Computed values

PBE0-D3(BJ)//ωB97X-D3(BJ) run on gaseous Mo(iPrCp)H2⁻, quintet, anion of: dihydrido(isopropylcyclopentadienyl)molybdenum (remark: a ground state's spin is unsure) finished: electronic energy of the triplet state with respect to the quintet state = 0.15 eV